Computed values

Compound	Method	Remark	Result
P diffusion via Si⁰–Si¹⁺–O at a rough SiO2/Si(001) interface (entry 29, d(Si–Si) = 2.36 Å, ∠Si–O–Si = 144°)	HSE06 (CP2K, on relaxed structures, arrangements: 3, mesh: 4)	-	E_final − E_initial for the jump -0.180 eV
P-for-Si substitution at plane 2, site 1 (4-fold coordinated by Si) in a-Ti0.33Si0.67-on-Si contact sample 3	HSE06 (VASP, unrelaxed, k points: 2)	-	E_seg (bulk → site) -0.68 eV; shift in the Schottky barrier for electrons -0.677 eV
Σ9(221) grain boundary in Cu with C at interstitial site 1, O at the loose substitutional site and S at the tight substitutional site	PET-MAD (a learned potential, grain ang: 16, relaxed ang: 11)	-	segregation energy per defect -0.52 eV; GB energy -0.44 J/m²; excess free volume 1.92 Å
Σ13(320) iridium grain boundary with chlorine replacing the host atom at the large-volume site	r2SCAN (our DFT code, on a learned potential's structure, mesh ang: 24, spin orbit: True)	-	segregation energy per defect -3.24 eV
As hop along an interfacial Si(III)-O-Si(III) unit in Si(001)/SiO2 with interface roughness (across site 21, bridge angle 146°)	HSE06 (CP2K, on relaxed structures, arrangements: 3)	-	defect formation energy relative to the atom in c-Si 4.18 eV
oxygen on Re_ML/Os(0001)	the mean of r2SCAN and BEEF-vdW	-	E_ad of O at 1/4 ML coverage -3.45 eV; differential E_ad of O (θ from 1/4 to 1/2 ML) -3.32 eV; adsorption energy of oxygen on increasing the coverage from 1/2 to 1 ML -3.02 eV; work function change at 1/4 ML -0.02 eV; frequency of the oxygen vibration normal to the surface at 1/4 ML coverage 537 cm⁻¹; energy cost of switching the first and second atomic layers with O on the surface 0.27 eV atom⁻¹
Σ3(112) CSL boundary in Co hosting nitrogen in interstitial void no. 1	r2SCAN (our DFT code, mesh ang: 32, transmission mesh ang: 130)	-	specific resistance γ_R 0.962 fΩ m²
Ir Σ5(210) STGB with S_Ir at the loose site	HSE06 (VASP, on a learned potential's structure, coarse mesh)	-	segregation energy per defect -2.38 eV
a-Ti0.50(Si,Ge)0.50/Si0.5Ge0.5 contact sample #3 with P_Ge at film site #3 (5 Ti + 2 Ge coordination)	HSE06 + SOC	-	E_seg (bulk → site) -1.85 eV; shift in the Schottky barrier for electrons 0.169 eV
O on Ru(0001) exposed to 3 L O2 at 350 K	BEEF-vdW (VASP)	-	adsorption energy E_ads of the final O adatoms -2.12 eV; mean adsorption energy of oxygen -2.44 eV
sample 3 of silicon contacted by amorphous Y0.33Si0.67 with the Si atom at site 3 of plane 1 (adjacent to 1 Y and 4 Si) replaced by As	r2SCAN	-	volume increase due to the dopant 4.69 Å³; residual energy after dopant removal 0.0025 eV; absolute residual volume change after dopant removal 0.96 Å³
Si(3+)→O→Si(4+) diffusion step of Ga (a-SiO2 with one V_O, across site 1, θ(Si-O-Si) = 115°)	HSE06 (CP2K, on relaxed structures, mesh: 1, spin orbit: False)	-	E_final − E_initial for the jump 0.06 eV
Σ7(123) grain boundary in Cu with S at interstitial site 3 and C substituted at the tight site in a 2-fold supercell	r2SCAN (our DFT code, on a learned potential's structure, grain ang: 14, mesh ang: 32, relaxed ang: 10)	-	segregation energy per defect -0.68 eV; GB energy 0.51 J/m²
As for Si in plane 1 (site 3, with 4 Co and 2 Si as neighbours) at a contact of amorphous Co0.50Si0.50 on Si, sample 2	r2SCAN	-	volume increase due to the dopant 3.87 Å³; residual energy after dopant removal 0.00040 eV; absolute residual volume change after dopant removal 0.16 Å³
chemisorbed oxygen on Ir/Re(0001) capped with one monolayer of Re (-1% strain)	the mean of r2SCAN and BEEF-vdW	-	E_ad of O at 1/4 ML coverage -3.49 eV; frequency of the oxygen vibration normal to the surface at 1/4 ML coverage 541 cm⁻¹; energy cost of switching the first and second atomic layers with O on the surface 0.59 eV atom⁻¹
silicon atom jump along Si(0)-Si(II)-O at the interface between Si(110) and SiO2 (model H, entry 9, with Si-Si distance 2.36 Å and Si-O-Si angle 122°)	r2SCAN (VASP, relaxed, arrangements: 3)	-	defect formation energy relative to the atom in c-Si 2.81 eV
a Σ9(114) grain boundary in Mo with S for its roomy atom	PET-MAD (a learned potential)	-	segregation energy per defect -1.37 eV; GB energy 0.8 J/m²; excess free volume 1.26 Å
oxygen on Rh_ML/Pt(111) exposed to 30 L O2 at 200 K	the mean of r2SCAN and BEEF-vdW	-	adsorption energy E_ads of the final O adatoms -1.60 eV; mean adsorption energy of oxygen -2.03 eV
O on Zr(0001) exposed to 100 L O2 at 300 K	the mean of r2SCAN and BEEF-vdW	a bulk oxide is more stable	adsorption energy E_ads of the final O adatoms -4.82 eV; mean adsorption energy of oxygen -5.62 eV
O2 on a monolayer of Rh on Ir(111), bare	r2SCAN (our DFT code, free layers: 2, k points: 12, layers: 6)	may be unconverged	φ of the starting surface before O2 is added 5.06 eV
sample 11 of silicon contacted by amorphous Ti0.50Si0.50 with the Si atom at site 4 of plane 2 (adjacent to 3 Ti and 2 Si) replaced by Sb	r2SCAN (VASP, relaxed, k points: 4, spin orbit: False)	-	E_seg (bulk → site) -1.50 eV; shift in the Schottky barrier for electrons -0.126 eV; volume increase due to the dopant 6.63 Å³
Σ3(112) Rh grain boundary co-doped with S and Cl at interstitial positions 1 and 3 respectively	r2SCAN (our DFT code, on a learned potential's structure, coarse mesh)	-	segregation energy per defect -1.26 eV; GB energy -1.33 J/m²
a Σ5(310) grain boundary in Ir with B in hole 1 and N in hole 2	LDA (CP2K, on a learned potential's structure)	-	specific resistance γ_R 0.786 fΩ m²
H3Si-SiH3 bond activation by insertion of SiCl2	MP2 (PySCF, basis: jun-cc-pV(Q+d)Z)	-	singlet-triplet energy difference of the attacking reactant 215.98 kJ mol⁻¹